Formula, Symmetry, Functional, Result
CaLaMnSnO6, P1, r2SCAN+U, average Bader volume of Ca 11.8 Å³; average Bader volume of La 17.5 Å³; average Bader volume of Mn 7.9 Å³; average Bader volume of Sn 9.6 Å³; average Bader volume of O 13.0 Å³
Zn2CoF6, R3, r2SCAN+U, average Bader volume of Zn 8.8 Å³; average Bader volume of Co 9.3 Å³; average Bader volume of F 13.9 Å³
BaSr2Zn3, P4/mmm, DFT-r2SCAN, average Bader volume of Ba 30.8 Å³; average Bader volume of Sr 22.3 Å³; average Bader volume of Zn 36.4 Å³
Ti3TaN, C2/m, DFT-r2SCAN, average Bader volume of Ti 12.0 Å³; average Bader volume of Ta 25.7 Å³; average Bader volume of N 11.8 Å³
PdCuZn6, R-3m, DFT-r2SCAN, average Bader volume of Pd 17.5 Å³; average Bader volume of Cu 13.6 Å³; average Bader volume of Zn 12.9 Å³
Pd4Pt4Sn, I4/mmm, DFT-r2SCAN, average Bader volume of Pd 14.7 Å³; average Bader volume of Pt 16.7 Å³; average Bader volume of Sn 14.0 Å³
(NH4)2SnF6, P-3m1, r2SCAN+rVV10, average Bader volume of N 14.0 Å³; average Bader volume of H 2.3 Å³; average Bader volume of Sn 9.2 Å³; average Bader volume of F 14.7 Å³
TaIr4Al3, P4/mmm, DFT-r2SCAN, average Bader volume of Ta 13.0 Å³; average Bader volume of Ir 21.7 Å³; average Bader volume of Al 4.1 Å³
La2MgAg4Zn3, P-4m2, DFT-r2SCAN, average Bader volume of La 24.2 Å³; average Bader volume of Mg 7.8 Å³; average Bader volume of Ag 25.7 Å³; average Bader volume of Zn 19.0 Å³
SnIrTe, P21/c, DFT-r2SCAN, average Bader volume of Sn 20.3 Å³; average Bader volume of Ir 21.7 Å³; average Bader volume of Te 26.4 Å³
Sn4TeS3, Pmn21, r2SCAN+rVV10, average Bader volume of Sn 25.6 Å³; average Bader volume of Te 37.4 Å³; average Bader volume of S 28.1 Å³
AcAl(PO4)2, C2/m, DFT-r2SCAN, average Bader volume of Al 3.1 Å³; average Bader volume of Ac 21.9 Å³; average Bader volume of P 2.7 Å³; average Bader volume of O 14.8 Å³